At the WC level, a substitutional Nb impurity at the Cr site in TiCrP (P-62m, no. 189) (1 of 9 replaced) shows a mean density of states in a window of roughly ±0.4 eV centred on EF of 0.664 states/eV per atom.
According to PBE+SOC, SnSiGe2 (P-4m2, no. 115) has a mean density of states in a window of roughly ±0.4 eV centred on EF of 0.054 states/eV per atom.
According to PBE+U+D3, CuBiOTe (P4/nmm) has a mean density of states in a window of roughly ±0.4 eV centred on EF of 0.087 states/eV per atom.
According to GFN1-xTB (tight binding), As substituting for Se (site 1 of 4) in NbWMo2Se8 (Pmm2) (1 in 16) has a mean density of states in a window of roughly ±0.4 eV centred on EF of 0.451 states/eV per atom.
According to DFT (PBE), a substitutional C impurity at the N site (site 1 of 3) in HfNb2Mo3N6 (P-6m2, no. 187) (doped with 16.7% carbon) has a mean density of states in a window of roughly ±0.4 eV centred on EF of 0.426 states/eV per atom.
At the r2SCAN+SOC level, Pb4C3Ge (P-4m2, no. 115) (remark: doubtful) shows a mean density of states in a window of roughly ±0.4 eV centred on EF of 0.193 states/eV per atom.
According to DFT (PBE), a substitutional Al impurity at the Zn site in Y2PtZn (P4/mmm, no. 123) (1 of 8 replaced) has a mean density of states in a window of roughly ±0.4 eV centred on EF of 0.605 states/eV per atom.
According to rev-vdW-DF2, Hf2S2SeTe (P3m1, no. 156) (remark: doubtful) has a mean density of states in a window of roughly ±0.4 eV centred on EF of 0.201 states/eV per atom.
At the DFT (PBE) level, a substitutional Nb impurity at the Mo site in MoReS2Te2 (Imm2, no. 44) (1 of 4 replaced) shows a mean density of states in a window of roughly ±0.4 eV centred on EF of 0.471 states/eV per atom.
At the r2SCAN+rVV10 level, a neutral vacancy on the Zr sublattice (site 2 of 4) in HfZr4C2N3 (Cm, no. 8) (supercell size: 30 atoms) shows a mean density of states in a window of roughly ±0.4 eV centred on EF of 0.199 states/eV per atom.
According to r2SCAN+rVV10, HfSnTe3S (Pm) has a mean density of states in a window of roughly ±0.4 eV centred on EF of 0.249 states/eV per atom.
According to PBE+D3(BJ), beta-AgLi (Pm-3m, no. 221) has a mean density of states in a window of roughly ±0.4 eV centred on EF of 0.271 states/eV per atom.